Simulation summary

We ran r²SCAN+rVV10 on a ferroelectric Pca2_1 Hf0.5Zr0.5O2(001) film sandwiched between O-terminated RuO2(100) electrodes under short-circuit conditions (8 cation planes thick, ordered alloy, rutile RuO2 strained to fit the film, abrupt single-domain model, polarization counted from cubic fluorite, with 1/2 O removed and 1/2 N added for each outermost cation at its top interface, polarized away from the top interface) (remark: the same calculation in HSE06 missed its lab check; an electrode reconstructed; sensitive to spin) and found that its electron barrier (interface that the polarization points away from) is 2.94 eV, its electron barrier (interface that the polarization points toward) is 1.95 eV, its hole barrier (interface that the polarization points away from) is 1.65 eV and its hole barrier (interface that the polarization points toward) is 2.64 eV.
We ran PBEsol ΔSCF on r²SCAN+rVV10 geometries on a C atom (in C4H10AlO; bonded to H, O and 2 C) of the adsorbed product of the step O-H* + AlMe2(OiPr) → O-AlMe(OiPr)* + CH4 on amorphous Ta2O5 surface at a coverage of 4.7 OH per nm² (coverage 0.79 per nm²) (remark: its lab check passed, but had no case like this; one small patch, and a learned potential made the glass; the surface is metastable, as it has a lower form; the product may have lower forms) and found that its core-level C 1s binding energy (from the vacuum level of the adsorbate-free surface, calibrated to one measured line) is 290.82 eV.
We ran DD-RSH-CAM on Cr on Y's site in rhombohedral YOF in R-3m and found that its distance from the Cr atom to its nearest neighbour, O (charge +3) is 1.58 Å, its displacement of the Cr atom from the lattice site (charge +3) is 0.78 Å, its distance from the Cr atom to its nearest neighbour, O (charge +2) is 1.63 Å, its displacement of the Cr atom from the lattice site (charge +2) is 0.74 Å, its distance from the Cr atom to its nearest neighbour, O (charge +1) is 1.75 Å and its displacement of the Cr atom from the lattice site (charge +1) is 0.65 Å.
When the aqueous cleavage of the Si-C bond of Si(OH)F2-CH2SiH3 (a cluster model of SiC or SiCO) by water (helped by ethylenediamine) (3 further explicit waters, etchant at 1 mol/L, an alternative to the lowest path found, associative path) is calculated with ωB97M-V/SMD//B3LYP-D4 (remark: this method missed its lab check), the Gibbs energy barrier at 25 °C (largest rise from the reactants or any minimum reached first) is 131.9 kJ/mol.
When CH3CH(CH3)NCCH2* → CH3C(CH3)NCCH2* + H* on Al/Cu-terminated η2-CuAl(001) (axes b < c < a) is calculated with RPBE//rev-vdW-DF2, the activation barrier from the adsorbed reactant is 1.01 eV and the energy of the transition state relative to the gas-phase reactant is -0.50 eV.
When the reaction Sc(Me-amd)Cp2(g) + 4 SiH2I2(g) → ScSi(s) + 3 SiI2(g) + 6 C2H2(g) + 2 HCN(g) + 13/2 H2(g) + 2 I(g) (Me-amd: N,N'-dimethylacetamidinate) is calculated with ωB97M-V with measured sublimation enthalpies and rev-vdW-DF2's formation energy of the solid (remark: this method missed its lab check), the reaction enthalpy at 298 K is 24.80 eV.
When the reaction RuCp2* → Ru(Cp)* + (Cp)* on Ru(0001) precovered with 7.5 CO per nm² (1.59 nm² cell) is calculated with RPBE//rev-vdW-DF2 (remark: any barrier to entering the layer is left out; DFT didn't follow the whole path), the energy of the transition state relative to the gas-phase reactant is 2.40 eV.
When an O vacancy with added H near the interface of SiO2 on the polar faces of GaN (1.4 Å into the amorphous SiO2 from interface 2, the N face, (000-1), of GaN against SiO2) is calculated with DFT-r2SCAN (remark: one site in one model; the passivant doesn't stay bonded at the defect; this method missed its lab check), the O-H bond length (charge state +3) is 1.042 Å, the harmonic O-H stretch wavenumber (charge state +3) is 2329 cm-1, the anharmonic O-H stretch wavenumber (charge state +3) is 1786 cm-1, the harmonic O-D stretch wavenumber (charge state +3) is 1696 cm-1 and the anharmonic O-D stretch wavenumber (charge state +3) is 1389 cm-1.
When an O vacancy with added 2 H near the interface of monoclinic HfO2(001) on amorphous SiO2 (6.2 Å into the amorphous SiO2 from interface 1) is calculated with DFT-HSE06 (remark: one site in one model; a metastable level; the passivant doesn't stay bonded at the defect; includes a wider rearrangement of the stack; an unsure charge correction; its depth differs with its charge; this method missed its lab check), the transition level above valence band of monoclinic HfO2 (+4/+2) is 3.99 eV.
We ran transition-state theory on rev-vdW-DF2//r²SCAN+rVV10 on the reaction N-H* + GeH4 → N-GeH3* + H2 (first ligand exchange) on (0001)-oriented beta-Si3N4 with surface concentrations of 6.0 NH2/nm2 and 6.0 NH/nm2 (1.50 nm² cell) (remark: r2SCAN+rVV10 missed its lab check on barriers) and found that its log10 of the rate constant of crossing the barrier in s⁻¹ (from the adsorbed state, 300 °C) is -3.9.
When substitutional C on the O site complexed with substitutional Fe on the Ga site in β-Ga2O3 (in its lowest form at each charge) is calculated with DD-r²SCAN (remark: the supercell may bias an open shell's anisotropy; not checked against measurements), the lowest principal value of the elastic dipole (positive if it expands the crystal) (charge -1, Fermi level at the valence band top) is 4.1 eV, the middle principal value of the elastic dipole (positive if it expands the crystal) (charge -1, Fermi level at the valence band top) is 9.5 eV and the highest principal value of the elastic dipole (positive if it expands the crystal) (charge -1, Fermi level at the valence band top) is 12.1 eV.
We ran DFT-r2SCAN on an O atom (bonded to 1 In, 1 Ga and 1 Zn; 3.74 Å from the defect) at interstitial H (charge +1; as a hydroxyl; nearest metals Ga at 2.4 Å, Zn at 2.6 Å, Ga at 2.7 Å, Ga at 3.3 Å and In at 3.4 Å) in amorphous multicomponent oxide with In, Ga and Zn cations in a mole ratio of 1:2:1 (remark: such values missed their lab check; a learned potential made the glass) and found that its quadrupole coupling C_Q of ¹⁷O is 4.74 MHz and its field-gradient asymmetry η is 0.17.
When the reaction SiI3OCH(CH2N(CH3)2)(CH3)* → SiI2OCH(CH2N(CH3)2)(CH3)* + I* on Ni/Si-terminated NiSi(010) (axes b < a < c) is calculated with RPBE//rev-vdW-DF2 (remark: not checked against measurements; the surface itself rearranges; may include a sideways shift of the top layer, which this method favours), the reaction energy (each species adsorbed separately) is -1.28 eV.
We ran rev-vdW-DF2 on the band of the wag of SiH2 bonded to Ge and Si (one mode per cell) at the reacting site after the step Si2H6(g) → Si2H5* + H* (at two bonded surface atoms (bare Si and bare Ge)) on H-terminated Si(110) (apart from the reaction site) (1.3 nm² cell) (remark: not checked against measurements; the product may have lower forms) and found that its infrared intensity (per cell, field normal to the surface) is 71 km/mol.
We ran RPBE//rev-vdW-DF2 on SiHI2 on CH3O-covered, Si-terminated TaSi2(10-12) (CH3O coverage 7.9 nm⁻²) (1.53 nm² cell) (remark: the same calculation in rev-vdW-DF2 missed its lab check on clean surfaces; the surface itself rearranges; the layer rearranges into a lower form than its reference; the search may have missed a lower arrangement of the layer; may include a further rebuilding of the surface) and found that its formation energy (against HI(g), SiH4(g) and H2(g)) is 0.55 eV.
When the band of the rock of CH3 bonded to C (mixed with the twist of CH2 bonded to C and Zn; the highest in wavenumber of 5 such; one mode per cell) at the reacting site after the step ZnEt2 → ZnEt* + Et* on bare Mo(110) (1.1 nm² cell) is calculated with DFT-PBEsol (remark: such values missed their lab check in r2SCAN+rVV10; the product may have lower forms), the harmonic wavenumber is 1184 cm-1.
When the Au interstitial in normal spinel Al2MgO4 is calculated with DFT-HSE06 (remark: a lower state may be missing; spin-orbit coupling matters here, and is left out; less sure for a partly filled d or f shell; the host's gap may be too narrow; this method missed its lab check), the transition level above valence band (+3/+2) is 1.25 eV, the transition level below conduction band (+3/+2) is 5.93 eV, the transition level above valence band (+2/+1) is 1.62 eV, the transition level below conduction band (+2/+1) is 5.56 eV, the transition level above valence band (+1/-1) is 5.51 eV and the transition level below conduction band (+1/-1) is 1.68 eV.
When the bimolecular gas-phase exchange NiHCl + SiH4 → NiH2 + SiH3Cl is calculated with CCSD(T)//ωB97X-D3(BJ) (remark: not checked against measurements; the saddle lies below the separated products; a large T1 diagnostic; its basis overbinds saddles with such heavy atoms, so the barrier is probably too low), the activation enthalpy at 298 K (from separated reactants, triplet path) is 46.6 kJ/mol.
We ran r²SCAN on HSE06 geometries on substitutional Os on the Hf site in m-HfO2 (charge -3, spin 1/2, about C1 symmetry, nucleus: O with 1 Os at 2.01 Å and 3 Hf at 2.07 to 2.22 Å, 2.01 Å from the atom with the most spin) (remark: this charge is never the stable one; in a test radical the isotropic part was over 25% off the all-electron value) and found that its isotropic ¹⁷O hyperfine coupling a is -6.46 MHz and its axial ¹⁷O hyperfine coupling b (A∥ = a + 2b) is -7.41 MHz.
When a Zn atom (bonded to 4 O at 1.96 to 2.02 Å) in amorphous multicomponent oxide with In, Ga and Zn cations in a mole ratio of 2:1:3 (defect-free, quenched sample 3) is calculated with r²SCAN with semicore states (remark: such values missed their lab check; a learned potential made the glass), the quadrupole coupling C_Q of ⁶⁷Zn is 22.9 MHz.
We ran DFT-PBEsol on the band of the C-C stretch of CH bonded to two C and Pt (mixed with the bend of CH bonded to two C and Pt; bend of CH bonded to two C, Ir and Pt; the highest in wavenumber of 3 such; one mode per cell) at the reacting site after the step Pt(MeCp)Me3 → C9H15Pt* + H* (Pt(MeCp)Me3 dissociates at a C-H bond of the ring's methyl) on clean Ir(111) surface (1.0 nm² cell) (remark: such values missed their lab check in r2SCAN+rVV10; the product may have lower forms) and found that its harmonic wavenumber is 1380 cm-1.
We ran r²SCAN+rVV10 on GaMe3 adsorbed on α-cristobalite SiO2(101) with 4.9 Si-H per nm² (coverage 0.61 per nm², intact) and found that its deformation energy of the surface is 0.03 eV, its deformation energy of the adsorbate is 0.04 eV, its interaction energy of the deformed adsorbate and surface is -0.54 eV and its nonlocal dispersion term of the adsorption energy is -0.29 eV.
When 3C-SiC:Zn (F-43m, [Zn] = 3.0×10²¹ cm⁻³, 6.25% of Si sites) (periodic array of neutral dopants, at the undoped r2SCAN lattice, site symmetry -43m) is calculated with DFT-r2SCAN (remark: not checked against measurements), the mean nearest-neighbor distance of Zn is 2.038 Å, the displacement of Zn from the lattice site is 0.00 Å, the magnetic moment per dopant is 1.99 μB and the mean nearest-neighbor distance of the replaced atom in the undoped host is 1.887 Å.
When cleavage through a sheet of Cu on Rh sites in the (111) plane of Rh in Fm-3m (4.0 Cu per nm² or 1 per 4 primitive cells of the plane, neutral cell, cut between atomic planes 2.19 Å apart) is calculated with DFT-r2SCAN (remark: r2SCAN probably overstates the clean faces' magnetism), the traction (at a rigid opening of 0.25 Å) is 27.4 GPa, the traction (at a rigid opening of 0.45 Å) is 32.6 GPa, the traction (at a rigid opening of 0.65 Å) is 30.7 GPa, the traction (at a rigid opening of 0.9 Å) is 25.3 GPa, the traction (at a rigid opening of 1.4 Å) is 14.3 GPa and the traction (at a rigid opening of 2.2 Å) is 4.80 GPa.
We ran r²SCAN+rVV10 on a freestanding Al2O3 thin film with (001) surfaces and 6 cation layers derived from the bulk θ structure (C2/m) (indexed on a 11.8 × 2.9 × 5.6 Å cell, in-plane lattice relaxed, with areas as cut, bare) (remark: the same calculation in HSE06 missed its lab check; the k-mesh can miss a band edge) and found that its ionisation energy (from the bulk band edge, mean of both faces) is 10.20 eV.
When the [TiCl3(OH)(H2O)2]/[TiCl3(OH)(H2O)2]⁻ half-cell couple (aq) is calculated with LC-ωPBE-D3(BJ)/SMD//B3LYP-D4 with no outer waters and a literature proton hydration energy (remark: the same calculation in ωB97M-V/SMD missed its lab check; the method's mean absolute error on like measurements is 0.44 V), the standard reduction potential vs SHE is 0.32 V.
When in-plane migration of the O interstitial along the Σ3 (112)[1-10] symmetric tilt boundary of CsCl-structure RuAl is calculated with DFT-r2SCAN (remark: not checked against measurements), the segregation energy from the same defect in bulk RuAl (negative if bound) is -0.61 eV.
When the gas-phase ligand exchange WH2(CH3)4 + SiH4 → WH3(CH3)3 + SiH3CH3 is calculated with PW6B95-D3(BJ)//ωB97X-D3(BJ) (remark: not checked against measurements), the reaction enthalpy at 298 K is -55.1 kJ/mol.
When the first activated complex formed as H3PO4 splits the indium–oxygen bond of InCl2(H2O)-OIn(OH)2(H2O) (a cluster mimicking In2O3) in aqueous solution (3 further explicit waters, etchant at 1 mol/L, a path on which the metal first binds the new group; at this point: In-O forms and H transfer) is calculated with B3LYP-D4/C-PCM, the In-O distance (bond to the leaving group) is 2.116 Å, the magnitude of the imaginary frequency is 41 cm-1, the In-O distance (forming bond) is 3.229 Å and the angle between the forming bond and the bond to the leaving group is 70 degrees.
When In on Ti's site in TiC in Fm-3m (rich limits set by the pure elements or spontaneous vacancies, ignoring other compounds) is calculated with optB86b-vdW on r²SCAN geometries (remark: not checked against measurements), the solution energy (Ti-rich, In from bulk In) is 5.99 eV and the solution energy (C-rich, In from bulk In) is 5.12 eV.
We ran rev-vdW-DF2 on the reaction TiCpCl3* → TiCl3* + (Cp)* on Al-terminated γ-TiAl(110) precovered with 7.3 CH3 per nm² (1.37 nm² cell) (remark: this method missed its lab check on clean surfaces' barriers; the surface itself rearranges; the layer rearranges into a lower form than its reference; the saddle has no imaginary mode on a rigid slab; the program warned about an electronic state; counts from the reactant's rearranged layer; a lower path may have been missed; DFT didn't follow the whole path) and found that its activation barrier from the adsorbed reactant is 1.69 eV.
When gaseous Zr(MeCp)Me (name: methyl(methylcyclopentadienyl)zirconium) is calculated with binary-encounter-Bethe (BEB) theory on G0W0 levels//ωB97X-D3(BJ) (remark: not checked against measurements), the peak total electron-impact ionization cross section is 25.3 Å² and the electron energy at the peak of the ionization cross section is 66 eV.